Computed values

Within optPBE-vdW, tetragonal RuFe2AlC (space group #123) is found to have a volume per atom of 12 Å³ per atom.